At the DFT-PBEsol level, a two-dimensional (2D) nanosheet of Hf₂TiSe₄Te₂ (remark: doubtful) shows a workfunction of 5.1 eV.

According to r²SCAN+SOC, a (100) slab of YPt₂Si [Pnma] (3.6 Å film) has a workfunction of 4.1 eV.